First-principles data

monoclinic Sc₄BiAs₂ (scandium bismuth arsenide) (P2₁/m, No. 11), neutral vacant scandium site (VSc) (3-fold site), 28 atoms/cell
functional: r2SCAN+D3(BJ)
density of states within about 0.4 eV of the Fermi level: 0.521 states/eV per atom